DFT results

[LAK on r2SCAN geometries] amorphous InGaZnO4, Zn atom (neighbours O at 1.89, 1.95 and 1.99 Å; nearest metal Zn at 2.89 Å; 2.05 Å from the defect) at an O vacancy holding one H (charge 0; as H on metal; the missing O was bonded to 1 In, 1 Ga and 1 Zn; nearest metals In at 1.9 Å, Zn at 2.0 Å, Ga at 2.3 Å, In at 2.8 Å and In at 3.5 Å) (remark: not checked against measurements; a learned potential made the glass; it may ionize in a larger cell; the isotropic part lacks core polarization; this form is never the stable one in HSE06): A_iso(⁶⁷Zn) = 146 MHz, ⁶⁷Zn hyperfine principal value (smallest in magnitude) = 137 MHz, principal ⁶⁷Zn HFCC (middle in magnitude) = 142 MHz, largest-magnitude principal value of the ⁶⁷Zn hyperfine tensor = 158 MHz